{"formula": "hexagonal La2O3", "sg": "#164", "case": "substitutional Al impurity at the La site paired with a missing O atom, charge +2, at a 6-fold site of O, 4-fold site of O and a 4-fold site of O, C1 symmetry, local vibrational mode: the highest of 4", "xc": "r²SCAN", "remark": "its lab check passed, but had no case like this", "harmonic wavenumber [cm-1]": 664}
{"formula": "gaseous Sn(PH2)Cl", "xc": "ωB97X-D3(BJ)", "dipole moment [D]": 2.87}
{"formula": "CoSi2", "sg": "#225", "case": "substrate-free layer, 1.13 nm thick, parallel to the (110) plane, 6 atomic planes, ordered array of 5 H adatoms per nm² on the upper surface", "xc": "PBEsol on rescaled r2SCAN geometries", "remark": "this method missed its lab check on elements' work functions", "work function (mean of the top and bottom faces) [eV]": 4.91}
{"formula": "P diffusion along the (11-24)[1-100] symmetric tilt grain boundary in hcp Ru", "xc": "r²SCAN", "remark": "this method missed its lab check", "energy of the substitutional P above the most stable state of P there [eV]": 0.32, "energy of the pair of substitutional P and a vacancy on Ru sites above the most stable state of P there [eV]": 1.64, "energy of the P interstitial or interstitialcy above the most stable state of P there [eV]": 0.00}